Relaxed structures from a DFT study of C on Al's site next to a vacancy of Al in Al2O3 (R-3c)

They can include metastable forms and reference structures, such as a clean host or a free molecule. Learned potentials proposed many of the starting structures, and made any amorphous part.

A periodic cell (Al74CO114, net moment 2 μB), relaxed in HSE06:
189
Lattice="4.7529 10.9763 -4.3267 7.1293 -9.6043 -4.3267 -11.8822 -1.372 -4.3267" pbc="T T T"
O -0.736 -1.498 -11.897
O 1.642 0.123 -11.942
O -0.923 1.375 -11.774
Al 0.021 -0.048 -11.08
Al 0.001 2.743 -10.749
Al -0.006 -2.767 -10.589
Al -2.398 1.324 -10.527
Al 2.423 1.374 -10.52
O 0.738 -1.278 -9.756
O 0.713 1.244 -9.822
O -1.643 2.84 -9.812
O -3.834 4.118 -9.752
O 0.922 4.109 -9.83
O -1.677 -5.421 -9.746
O -3.86 -4.167 -9.721
O 0.919 -4.128 -9.747
O -1.66 -2.882 -9.74
O 3.101 -2.86 -9.735
O -4.024 -1.277 -9.731
O 5.484 -1.249 -9.734
O -1.46 -0.022 -9.693
O 3.307 -0.011 -9.731
O -4.034 1.253 -9.731
O 5.494 1.27 -9.73
O 3.12 2.853 -9.698
O -1.66 5.387 -9.696
Al -0.019 -5.495 -8.903
Al -2.377 -1.392 -8.883
Al 2.383 -1.38 -8.887
Al 7.128 -1.351 -8.89
Al -4.739 2.758 -8.9
Al 4.752 2.757 -8.87
Al -2.394 6.859 -8.878
Al -4.794 -5.52 -8.787
Al 0.027 0.011 -8.478
Al -2.391 -4.136 -8.429
Al 2.365 -4.12 -8.436
Al -4.766 -0.01 -8.411
Al 4.759 0.005 -8.408
Al 9.505 -0.019 -8.414
Al 2.262 4.012 -8.401
Al -2.253 4.076 -8.407
Al -4.755 8.254 -8.435
O -0.707 -6.75 -7.567
O -3.306 -5.504 -7.613
O 1.474 -5.486 -7.573
O -0.727 -4.237 -7.592
O 4.062 -4.217 -7.566
O -3.113 -2.648 -7.576
O 1.657 -2.643 -7.575
O 6.408 -2.626 -7.565
O -5.683 -1.378 -7.569
O -0.915 -1.386 -7.596
O 3.835 -1.374 -7.571
O 8.586 -1.383 -7.562
O -3.135 -0.125 -7.565
O 1.649 -0.115 -7.596
O 6.407 -0.12 -7.568
O -5.472 1.486 -7.567
O 4.049 1.467 -7.563
O -3.28 2.734 -7.59
O 6.226 2.74 -7.571
O -5.466 4.01 -7.58
O 4.024 3.996 -7.58
O 8.792 4.005 -7.615
O -7.855 5.598 -7.576
O -3.101 5.601 -7.576
O 1.63 5.584 -7.595
O -5.676 6.871 -7.589
O -0.925 6.882 -7.569
O -3.113 8.135 -7.57
O -0.91 -9.593 -7.547
O -5.501 -4.229 -7.549
O 8.783 1.465 -7.548
O 1.514 2.725 -7.451
O -3.11 -8.349 -7.438
O -5.484 -6.758 -7.44
O -0.772 1.339 -7.412
O -0.771 4.031 -7.444
Al -4.742 5.5 -6.762
Al -7.185 -6.853 -6.717
Al 2.386 -6.859 -6.726
Al -2.341 -6.821 -6.717
Al 9.509 -2.767 -6.726
Al -4.766 -2.733 -6.724
Al -0.003 -2.746 -6.742
Al 4.764 -2.716 -6.72
Al -7.122 1.367 -6.738
Al -2.483 1.364 -6.67
Al 2.39 1.373 -6.705
Al 7.119 1.357 -6.723
Al -0.018 5.491 -6.745
Al 4.744 5.468 -6.75
Al -2.359 9.607 -6.725
Al -9.487 2.682 -6.357
Al 4.729 -5.464 -6.275
Al -2.379 -1.399 -6.272
Al 4.76 2.745 -6.251
Al -4.78 2.757 -6.26
Al 0.047 2.797 -6.337
Al 2.382 6.848 -6.263
Al -2.379 6.874 -6.258
Al 2.393 -9.589 -6.241
Al -4.779 -5.455 -6.194
Al 0.011 -5.489 -6.249
Al -7.153 -1.362 -6.238
Al 2.368 -1.369 -6.246
Al 7.14 -1.395 -6.236
Al 7.116 6.871 -6.247
O -1.648 0.101 -5.486
O 3.164 -8.113 -5.404
O 0.947 -6.862 -5.409
O 5.84 -6.86 -5.43
C 7.127 -6.857 -5.43
O 7.756 -5.741 -5.419
O -1.643 -5.598 -5.432
O 3.131 -5.597 -5.405
O -8.796 -3.982 -5.409
O -4.026 -3.994 -5.408
O 0.735 -4.006 -5.417
O 5.49 -4.05 -5.376
O -1.459 -2.762 -5.425
O 3.305 -2.752 -5.412
O -6.222 -2.737 -5.403
O -4.025 -1.483 -5.41
O 0.72 -1.481 -5.413
O 5.48 -1.496 -5.397
O -8.811 -1.434 -5.397
O -6.404 0.119 -5.396
O 3.099 0.096 -5.403
O -8.613 1.38 -5.37
O -3.853 1.392 -5.388
O 0.919 1.373 -5.417
O 5.682 1.363 -5.405
O -6.405 2.63 -5.401
O -1.652 2.624 -5.393
O 3.161 2.61 -5.399
O -4.031 4.229 -5.416
O 5.498 4.234 -5.419
O 0.724 4.265 -5.378
O -1.462 5.541 -5.399
O 3.295 5.479 -5.411
O 0.737 6.779 -5.415
O 5.474 6.758 -5.416
O 3.098 8.344 -5.409
O 0.931 9.614 -5.403
Al -2.376 4.12 -4.671
Al -2.371 -4.147 -4.57
Al 2.373 -4.114 -4.56
Al -4.748 -0.002 -4.556
Al -0.014 0.034 -4.586
Al 4.736 0.008 -4.558
Al 2.387 4.069 -4.587
Al 4.753 8.247 -4.586
Al 4.797 -8.261 -4.467
Al -9.511 0.055 -4.466
Al 2.385 -6.869 -4.091
Al -0.008 -2.752 -4.099
Al -4.754 -2.741 -4.084
Al 4.735 -2.73 -4.071
Al -7.115 1.376 -4.082
Al 2.348 1.409 -4.059
Al 4.76 5.495 -4.102
Al 0.068 5.551 -4.14
Al -2.34 1.396 -4.038
O 1.652 -5.377 -3.257
O -0.925 -4.132 -3.254
O -0.749 -1.317 -3.254
O -3.299 -0.006 -3.254
O -0.777 1.13 -3.29
O 1.777 2.897 -3.285
O -1.026 4.303 -3.288
O 3.822 -4.104 -3.24
O -3.108 -2.867 -3.248
O 1.642 -2.852 -3.249
O -5.475 -1.255 -3.242
O 4.007 -1.256 -3.234
O 1.445 0.018 -3.225
O -5.467 1.266 -3.234
O 4.035 1.253 -3.233
O -3.075 2.877 -3.21
O 3.897 4.14 -3.237
O 1.644 5.38 -3.223
Al -2.385 -1.387 -2.416
Al 2.348 -1.352 -2.404
Al -0.069 0.022 -2.033
O 0.891 -1.324 -1.098
O 0.637 1.642 -1.076
O -1.631 -0.092 -1.045

A periodic cell (Al74CO114, charge -1, net moment 1 μB), relaxed in HSE06:
189
Lattice="4.7529 10.9763 -4.3267 7.1293 -9.6043 -4.3267 -11.8822 -1.372 -4.3267" pbc="T T T"
O -0.736 -1.499 -11.897
O 1.64 0.124 -11.944
O -0.923 1.373 -11.775
Al 0.019 -0.053 -11.048
Al 0 2.743 -10.75
Al -0.005 -2.759 -10.582
Al -2.392 1.325 -10.521
Al 2.421 1.377 -10.524
O -1.675 -5.423 -9.75
O 0.73 -1.275 -9.759
O 0.722 1.255 -9.837
O -1.652 2.86 -9.839
O -3.841 4.121 -9.759
O 0.925 4.112 -9.837
O -3.86 -4.169 -9.723
O 0.918 -4.128 -9.748
O -1.661 -2.884 -9.738
O 3.094 -2.853 -9.734
O -4.02 -1.279 -9.729
O 5.481 -1.248 -9.732
O -1.463 -0.026 -9.706
O 3.305 -0.007 -9.732
O -4.032 1.255 -9.733
O 5.495 1.27 -9.73
O 3.127 2.857 -9.708
O -1.666 5.394 -9.706
Al -0.014 -5.497 -8.91
Al -2.363 -1.385 -8.87
Al 2.35 -1.364 -8.889
Al 7.126 -1.354 -8.887
Al -4.734 2.761 -8.895
Al 4.754 2.756 -8.872
Al -2.396 6.856 -8.875
Al -4.793 -5.521 -8.79
Al -2.389 -4.132 -8.429
Al 2.369 -4.114 -8.438
Al -4.755 -0.01 -8.407
Al 4.753 0.003 -8.407
Al 9.506 -0.018 -8.411
Al -0.025 0.139 -8.402
Al 2.27 4.02 -8.407
Al -2.246 4.061 -8.41
Al -4.76 8.255 -8.433
O -0.909 -9.592 -7.551
O -0.705 -6.748 -7.573
O -3.303 -5.503 -7.618
O 1.476 -5.484 -7.576
O -5.501 -4.227 -7.553
O -0.725 -4.237 -7.594
O 4.059 -4.216 -7.564
O -3.115 -2.654 -7.572
O 1.653 -2.641 -7.574
O 6.409 -2.629 -7.566
O -5.684 -1.378 -7.569
O -0.924 -1.381 -7.583
O 3.833 -1.373 -7.572
O 8.586 -1.384 -7.56
O -3.132 -0.135 -7.563
O 1.65 -0.107 -7.595
O 6.405 -0.121 -7.567
O -5.473 1.481 -7.573
O 4.054 1.469 -7.564
O 8.78 1.465 -7.55
O -3.289 2.737 -7.59
O 6.229 2.74 -7.572
O -5.47 4.01 -7.583
O 4.032 4 -7.585
O 8.789 4.009 -7.625
O -7.856 5.597 -7.576
O -3.105 5.604 -7.578
O 1.638 5.592 -7.598
O -5.677 6.868 -7.592
O -0.927 6.889 -7.565
O -3.117 8.137 -7.569
O -0.785 1.412 -7.464
O 1.544 2.734 -7.461
O -0.767 4.077 -7.465
O -3.106 -8.343 -7.448
O -5.482 -6.752 -7.448
Al -4.744 5.495 -6.763
Al -7.186 -6.852 -6.722
Al 2.39 -6.861 -6.734
Al -2.339 -6.819 -6.723
Al 9.51 -2.768 -6.726
Al -4.764 -2.732 -6.723
Al -0.01 -2.735 -6.748
Al 4.762 -2.715 -6.724
Al -2.378 1.349 -6.705
Al -7.118 1.368 -6.742
Al 2.388 1.377 -6.7
Al 7.122 1.356 -6.72
Al -0.013 5.49 -6.74
Al 4.747 5.469 -6.75
Al -2.362 9.607 -6.724
Al 0.004 2.735 -6.454
Al -9.483 2.682 -6.368
Al 0.014 -5.484 -6.254
Al 4.728 -5.467 -6.283
Al -2.38 -1.387 -6.252
Al 2.363 -1.361 -6.251
Al -4.748 2.739 -6.266
Al 4.764 2.745 -6.253
Al 2.383 6.848 -6.264
Al -2.385 6.872 -6.256
Al 2.393 -9.591 -6.243
Al -4.783 -5.455 -6.195
Al -7.153 -1.362 -6.239
Al 7.142 -1.394 -6.235
Al 7.115 6.872 -6.249
O 3.161 -8.113 -5.404
O 0.948 -6.86 -5.413
O 5.84 -6.859 -5.43
C 7.128 -6.857 -5.432
O 7.757 -5.741 -5.424
O -1.641 -5.597 -5.435
O 3.13 -5.595 -5.41
O 5.49 -4.051 -5.379
O -8.798 -3.981 -5.411
O -4.029 -3.998 -5.407
O 0.736 -4.004 -5.419
O -1.46 -2.769 -5.421
O -6.228 -2.74 -5.404
O 3.303 -2.749 -5.413
O -4.038 -1.492 -5.407
O 0.716 -1.479 -5.411
O 5.481 -1.497 -5.397
O -8.81 -1.434 -5.397
O -6.404 0.117 -5.398
O -1.701 0.065 -5.4
O 3.108 0.093 -5.403
O -8.612 1.38 -5.373
O -3.844 1.382 -5.397
O 0.94 1.371 -5.409
O 5.687 1.362 -5.406
O -6.395 2.628 -5.406
O -1.651 2.624 -5.392
O 3.171 2.61 -5.399
O -4.03 4.231 -5.417
O 5.5 4.235 -5.422
O 0.714 4.26 -5.396
O -1.468 5.545 -5.393
O 3.294 5.475 -5.413
O 0.738 6.781 -5.415
O 5.472 6.758 -5.419
O 3.095 8.34 -5.405
O 0.927 9.611 -5.398
Al -2.371 4.107 -4.677
Al -2.372 -4.145 -4.57
Al 2.372 -4.112 -4.564
Al -4.741 0.002 -4.562
Al -0.034 0.049 -4.607
Al 4.737 0.011 -4.557
Al 2.366 4.059 -4.609
Al 4.751 8.248 -4.581
Al 4.798 -8.261 -4.464
Al -9.513 0.056 -4.468
Al 0.067 5.54 -4.15
Al 2.385 -6.869 -4.097
Al -4.759 -2.739 -4.083
Al -0.009 -2.746 -4.1
Al 4.735 -2.729 -4.074
Al -7.113 1.376 -4.089
Al -2.34 1.371 -4.066
Al 2.336 1.405 -4.065
Al 4.758 5.49 -4.102
O 1.652 -5.375 -3.262
O -0.922 -4.131 -3.254
O 1.643 -2.852 -3.25
O -0.779 1.133 -3.283
O 1.778 2.898 -3.288
O -1.026 4.3 -3.29
O 3.821 -4.102 -3.246
O -3.11 -2.865 -3.247
O -5.482 -1.255 -3.242
O -0.747 -1.326 -3.235
O 4.008 -1.257 -3.234
O -3.316 -0.009 -3.234
O 1.446 0.015 -3.22
O -5.471 1.268 -3.236
O 4.033 1.252 -3.234
O -3.075 2.87 -3.213
O 3.898 4.138 -3.237
O 1.643 5.38 -3.227
Al -2.387 -1.386 -2.414
Al 2.346 -1.351 -2.403
Al -0.07 0.018 -2.041
O 0.892 -1.326 -1.095
O 0.637 1.643 -1.077
O -1.632 -0.094 -1.043

A periodic cell (Al74CO114, charge -2), relaxed in HSE06:
189
Lattice="4.7529 10.9763 -4.3267 7.1293 -9.6043 -4.3267 -11.8822 -1.372 -4.3267" pbc="T T T"
O -0.73 -1.482 -11.904
O 1.637 0.116 -11.885
O -0.925 1.381 -11.876
Al -0.025 0.018 -11.06
Al -2.444 1.388 -10.697
Al -0.011 -2.731 -10.584
Al 2.355 1.384 -10.568
O 0.913 -4.11 -9.763
C -2.376 4.116 -9.764
O -1.623 -5.368 -9.749
O -3.829 -4.131 -9.738
O -1.654 -2.846 -9.748
O 3.089 -2.836 -9.708
O -4.034 -1.269 -9.73
O 5.48 -1.253 -9.734
O 0.71 -1.236 -9.739
O -1.482 0.044 -9.748
O 3.28 0.006 -9.731
O -4.007 1.274 -9.696
O 0.698 1.311 -9.725
O 5.469 1.251 -9.733
O 3.105 2.861 -9.724
O -1.73 3.009 -9.74
O -3.658 4.11 -9.74
O 0.901 4.125 -9.696
O -1.741 5.229 -9.74
Al -4.776 -5.543 -8.934
Al 0.023 -5.468 -8.89
Al -2.378 -1.358 -8.908
Al 2.361 -1.376 -8.872
Al 7.135 -1.402 -8.89
Al 4.77 2.75 -8.885
Al -4.699 2.723 -8.799
Al -0.008 2.801 -8.799
Al -2.421 6.824 -8.799
Al -4.789 -8.202 -8.393
Al 2.514 -4.165 -8.403
Al -2.369 -4.115 -8.427
Al -4.759 -0.02 -8.414
Al -0.006 0.021 -8.434
Al 4.748 0.003 -8.407
Al 9.503 -0.007 -8.427
Al 2.397 4.121 -8.414
Al -4.767 8.248 -8.414
O -0.925 -9.608 -7.569
O -3.087 -8.353 -7.562
O -5.324 -6.718 -7.613
O -0.716 -6.748 -7.573
O -3.22 -5.462 -7.558
O 1.466 -5.493 -7.597
O -0.713 -4.219 -7.581
O -3.104 -2.636 -7.577
O 1.646 -2.624 -7.586
O 6.392 -2.639 -7.597
O -5.671 -1.385 -7.558
O -0.925 -1.366 -7.594
O 8.586 -1.389 -7.581
O 3.827 -1.339 -7.566
O -3.114 -0.127 -7.572
O 1.636 -0.091 -7.574
O 6.397 -0.122 -7.573
O 8.763 1.404 -7.558
O -5.475 1.467 -7.551
O -0.736 1.496 -7.619
O 4.025 1.49 -7.569
O 6.193 2.734 -7.561
O 1.468 2.757 -7.551
O 8.727 3.854 -7.613
O -5.465 4.006 -7.619
O 4.035 4.013 -7.558
O -7.849 5.6 -7.594
O 1.667 5.599 -7.572
O -0.927 6.846 -7.619
O -5.682 6.877 -7.572
O -3.121 8.125 -7.551
O -5.486 -4.235 -7.549
O 3.994 -4.146 -7.467
O -3.296 2.745 -7.447
O -0.729 4.006 -7.447
O -3.104 5.598 -7.447
Al -2.358 -6.859 -6.742
Al 2.38 -6.875 -6.7
Al -4.755 -2.775 -6.733
Al 9.502 -2.762 -6.75
Al 0.017 -2.738 -6.75
Al 4.739 -2.739 -6.7
Al -2.357 1.319 -6.723
Al -7.134 1.357 -6.723
Al 2.392 1.375 -6.723
Al 7.122 1.356 -6.742
Al -4.808 5.499 -6.723
Al 0.037 5.531 -6.723
Al 4.781 5.501 -6.733
Al -2.386 9.616 -6.723
Al -4.733 -5.554 -6.371
Al 4.753 -5.488 -6.443
Al -2.376 4.116 -6.425
Al 2.373 -9.617 -6.254
Al 0.021 -5.481 -6.253
Al -2.381 -1.388 -6.257
Al 2.367 -1.362 -6.254
Al 7.126 -1.393 -6.253
Al -9.492 2.748 -6.254
Al 2.394 6.864 -6.257
Al -7.128 -1.396 -6.241
Al -4.769 2.7 -6.199
Al 0.046 2.752 -6.199
Al 4.774 2.757 -6.241
Al -2.406 6.897 -6.199
O -1.653 2.629 -5.513
O -4.025 4.234 -5.513
O -1.45 5.486 -5.513
O 3.054 -8.172 -5.404
O 0.906 -6.857 -5.403
O 5.696 -6.864 -5.41
O -1.637 -5.604 -5.403
O 3.09 -5.616 -5.41
O 7.927 -5.618 -5.404
O -4.05 -4.05 -5.421
O -8.775 -4.026 -5.37
O 0.74 -3.995 -5.411
O 5.474 -3.984 -5.41
O -6.236 -2.796 -5.398
O -1.461 -2.754 -5.421
O 3.279 -2.674 -5.404
O -8.782 -1.486 -5.397
O -4.037 -1.511 -5.413
O 0.708 -1.466 -5.422
O 5.491 -1.472 -5.403
O -6.398 0.093 -5.405
O -1.649 0.101 -5.436
O 3.102 0.127 -5.406
O -3.84 1.349 -5.381
O -8.57 1.367 -5.406
O 0.928 1.37 -5.407
O 5.678 1.369 -5.397
O -6.407 2.628 -5.407
O 3.119 2.645 -5.405
O 0.753 4.232 -5.381
O 5.54 4.229 -5.398
O 3.328 5.491 -5.413
O 0.738 6.753 -5.436
O 5.533 6.75 -5.421
O 3.116 8.344 -5.421
O 0.916 9.578 -5.422
Al 4.717 -8.184 -4.608
Al -2.387 -4.124 -4.582
Al 2.437 -4.109 -4.608
Al -9.519 0.012 -4.559
Al -0.028 0.01 -4.563
Al 4.75 -0.017 -4.559
Al 4.766 8.227 -4.582
Al -4.741 -0.012 -4.546
Al 2.382 4.132 -4.546
Al 2.421 -6.844 -4.067
Al -4.767 -2.76 -4.107
Al 4.745 -2.791 -4.067
Al -0.004 -2.738 -4.1
Al -7.129 1.366 -4.081
Al 2.382 1.375 -4.081
Al -2.402 1.515 -4.076
Al -0.111 5.394 -4.076
Al 4.775 5.484 -4.107
O -0.918 -4.114 -3.25
O 3.727 -3.996 -3.286
O -3.107 -2.863 -3.267
O -0.742 -1.253 -3.254
O -3.303 -0.007 -3.259
O -0.728 1.272 -3.27
O 1.658 5.375 -3.259
O 1.658 -5.377 -3.222
O 1.588 -2.802 -3.231
O -5.492 -1.282 -3.247
O 4.025 -1.241 -3.235
O 1.449 0.01 -3.247
O -5.506 1.239 -3.239
O 4.031 1.258 -3.242
O 1.68 2.844 -3.239
O 3.856 4.117 -3.247
O -3.159 2.787 -3.141
O -0.834 4.103 -3.141
Al -2.389 -1.36 -2.423
Al 2.367 -1.357 -2.415
Al 0.011 2.754 -2.374
Al 2.424 -4.066 -2.044
Al -0.016 0.014 -1.926
O 0.919 -1.36 -1.077
O -1.663 -0.106 -1.085
O 0.733 1.469 -1.077

A periodic cell (Al74CO114, net moment 2 μB), relaxed in DD-r2SCAN (32.2% exact exchange):
189
Lattice="4.7188 10.8976 -4.2966 7.0782 -9.5354 -4.2966 -11.797 -1.3622 -4.2966" pbc="T T T"
O 1.63 0.121 -11.857
O -0.731 -1.487 -11.813
O -0.915 1.366 -11.694
Al 0.02 -0.048 -11.007
Al 0.001 2.724 -10.673
Al -0.005 -2.749 -10.514
Al -2.383 1.315 -10.455
Al 2.406 1.363 -10.448
O 0.709 1.234 -9.755
O 0.915 4.08 -9.76
O -1.665 -5.382 -9.675
O -3.833 -4.137 -9.652
O 0.912 -4.098 -9.676
O -1.647 -2.859 -9.669
O 3.081 -2.84 -9.666
O -3.995 -1.269 -9.661
O 0.735 -1.27 -9.689
O 5.445 -1.242 -9.664
O 3.283 -0.012 -9.662
O -4.005 1.244 -9.662
O 5.455 1.261 -9.66
O -1.629 2.817 -9.74
O -3.807 4.087 -9.681
O -1.449 -0.022 -9.628
O 3.098 2.832 -9.632
O -1.647 5.349 -9.629
Al -0.019 -5.455 -8.838
Al -2.36 -1.38 -8.816
Al 2.368 -1.372 -8.824
Al 7.076 -1.34 -8.825
Al -4.706 2.737 -8.835
Al 4.717 2.737 -8.807
Al -2.377 6.81 -8.814
Al -4.759 -5.483 -8.726
Al -2.374 -4.105 -8.367
Al 2.352 -4.09 -8.37
Al -4.733 -0.01 -8.352
Al 0.034 0.003 -8.431
Al 9.436 -0.019 -8.354
Al -4.72 8.193 -8.375
Al 4.724 0.005 -8.348
Al -2.237 4.046 -8.347
Al 2.246 3.987 -8.344
O -3.282 -5.464 -7.557
O 8.728 3.977 -7.558
O -0.904 -9.524 -7.494
O -0.703 -6.701 -7.513
O 1.463 -5.448 -7.518
O -5.462 -4.199 -7.496
O -0.723 -4.204 -7.536
O 4.032 -4.194 -7.518
O -3.09 -2.627 -7.52
O 1.643 -2.623 -7.521
O 6.362 -2.614 -7.512
O -5.643 -1.368 -7.515
O -0.906 -1.368 -7.539
O 3.808 -1.365 -7.518
O 8.525 -1.374 -7.507
O -3.112 -0.121 -7.51
O 1.636 -0.114 -7.544
O 6.359 -0.12 -7.513
O -5.434 1.474 -7.513
O 4.019 1.456 -7.51
O 8.719 1.454 -7.494
O -3.255 2.712 -7.534
O 6.182 2.72 -7.516
O -5.428 3.982 -7.526
O 3.995 3.969 -7.526
O 1.62 5.547 -7.541
O -7.799 5.557 -7.52
O -3.078 5.559 -7.521
O -5.634 6.821 -7.535
O -0.918 6.834 -7.515
O -3.091 8.076 -7.516
O -3.089 -8.288 -7.387
O -5.445 -6.712 -7.388
O -0.765 1.343 -7.386
O 1.507 2.709 -7.4
O -0.763 4.007 -7.392
Al -7.133 -6.803 -6.668
Al -2.323 -6.773 -6.669
Al 2.368 -6.811 -6.678
Al -4.731 -2.713 -6.676
Al -0.004 -2.724 -6.692
Al 4.726 -2.703 -6.675
Al 9.442 -2.746 -6.675
Al 7.067 1.346 -6.673
Al -7.073 1.357 -6.688
Al 2.371 1.363 -6.659
Al 4.71 5.429 -6.7
Al -4.708 5.46 -6.71
Al -0.015 5.456 -6.699
Al -2.343 9.537 -6.676
Al -2.467 1.353 -6.612
Al -9.423 2.663 -6.31
Al 0.053 2.789 -6.289
Al 2.376 -9.521 -6.196
Al -4.743 -5.415 -6.152
Al 0.011 -5.449 -6.204
Al 4.688 -5.428 -6.226
Al -7.101 -1.352 -6.195
Al -2.363 -1.382 -6.219
Al 2.349 -1.359 -6.202
Al 7.087 -1.386 -6.191
Al -4.747 2.737 -6.216
Al 4.724 2.724 -6.207
Al -2.361 6.822 -6.212
Al 2.367 6.8 -6.22
Al 7.066 6.821 -6.202
O 3.141 -8.054 -5.365
O 0.939 -6.813 -5.369
O 5.796 -6.81 -5.389
C 7.077 -6.809 -5.389
O 7.702 -5.7 -5.377
O -1.631 -5.557 -5.392
O 3.106 -5.557 -5.364
O -8.732 -3.954 -5.37
O -3.997 -3.965 -5.369
O 0.729 -3.977 -5.377
O -6.179 -2.718 -5.364
O -1.449 -2.74 -5.385
O 3.279 -2.734 -5.374
O -3.999 -1.47 -5.37
O 0.713 -1.468 -5.374
O 5.439 -1.487 -5.359
O -8.748 -1.424 -5.359
O -6.359 0.117 -5.357
O -1.647 0.105 -5.434
O 3.074 0.095 -5.365
O 0.903 1.363 -5.386
O 5.639 1.352 -5.367
O -6.36 2.612 -5.363
O -1.636 2.61 -5.356
O 3.136 2.591 -5.359
O -4.004 4.197 -5.378
O 5.458 4.203 -5.38
O 3.272 5.44 -5.372
O -1.449 5.499 -5.354
O 0.733 6.735 -5.378
O 5.436 6.71 -5.377
O 3.076 8.283 -5.37
O 0.923 9.546 -5.362
O 5.451 -4.024 -5.341
O -8.552 1.37 -5.332
O -3.83 1.384 -5.347
O 0.725 4.238 -5.34
Al -0.022 0.035 -4.552
Al 2.374 4.04 -4.55
Al -2.366 4.092 -4.631
Al 4.719 8.188 -4.552
Al -2.354 -4.114 -4.536
Al 2.354 -4.084 -4.525
Al -4.716 -0.001 -4.52
Al 4.7 0.007 -4.525
Al 4.764 -8.2 -4.435
Al -9.444 0.055 -4.436
Al 2.367 -6.82 -4.061
Al -4.72 -2.72 -4.055
Al -0.008 -2.729 -4.069
Al -7.065 1.366 -4.053
Al 0.078 5.516 -4.118
Al 4.726 5.455 -4.072
Al 4.701 -2.711 -4.043
Al -2.321 1.379 -4.011
Al 2.328 1.399 -4.031
O -0.77 1.13 -3.26
O 1.759 2.875 -3.259
O -0.992 4.261 -3.253
O 1.64 -5.338 -3.232
O -0.917 -4.1 -3.23
O 3.796 -4.074 -3.217
O -3.085 -2.843 -3.224
O 1.63 -2.83 -3.225
O -0.743 -1.305 -3.228
O -5.437 -1.246 -3.217
O 3.978 -1.248 -3.211
O -3.278 -0.005 -3.225
O 1.434 0.018 -3.203
O 4.004 1.245 -3.21
O -5.431 1.258 -3.209
O -3.05 2.854 -3.186
O 3.867 4.11 -3.213
O 1.636 5.344 -3.2
Al -2.367 -1.376 -2.396
Al 2.331 -1.341 -2.386
Al -0.066 0.025 -2.016
O 0.884 -1.314 -1.088
O 0.633 1.628 -1.065
O -1.619 -0.091 -1.037
